{"formula": "PtPd2Mg", "sg": "P4/mmm, No. 123", "xc": "PBEsol", "elastic stiffness c13 [GPa]": 151.8, "elastic stiffness c33 [GPa]": 220.3, "elastic stiffness c44 [GPa]": 91.05, "ν_VRH": 0.343, "v_L (polycrystal) [km s⁻¹]": 4.563, "shear sound speed (polycrystalline) [km s⁻¹]": 2.232}